* amorphous In-Ga-Zn oxide (In:Ga:Zn = 1:2:1), O atom (bonded to 3 In at 2.04 to 2.07 Å), defect-free, quenched sample 8: r2SCAN with semicore states (remark: such values missed their lab check; a learned potential made the glass) C_Q (e²qQ/h) of ¹⁷O 3.77 MHz
* a-In–Ga–Zn–O with cation ratio In:Ga:Zn = 2:1:3, O atom (bonded to 3 In and 1 Ga at 1.88 to 2.37 Å), defect-free, quenched sample 4: r2SCAN with semicore states (remark: such values missed their lab check; a learned potential made the glass; the sign means little, as η is near 1) C_Q (e²qQ/h) of ¹⁷O 2.11 MHz
* a-In–Ga–Zn–O with cation ratio In:Ga:Zn = 2:3:1, O atom (bonded to 3 In at 2.05 to 2.10 Å), defect-free, quenched sample 3: LAK on r2SCAN geometries (remark: such values missed their lab check; a learned potential made the glass) C_Q (e²qQ/h) of ¹⁷O 5.31 MHz
* a-In–Ga–Zn–O with cation ratio In:Ga:Zn = 3:2:1, O atom (bonded to 1 In, 1 Ga and 1 Zn; 2.70 Å from the defect) at an O vacancy holding one H (charge +1; as H on metal; the missing O was bonded to 1 In, 2 Ga and 1 Zn; nearest metals Ga at 1.8 Å, In at 2.0 Å, Ga at 2.6 Å, Zn at 3.1 Å and Ga at 3.2 Å): HSE06 on r2SCAN geometries (remark: such values missed their lab check; a learned potential made the glass) C_Q (e²qQ/h) of ¹⁷O 5.88 MHz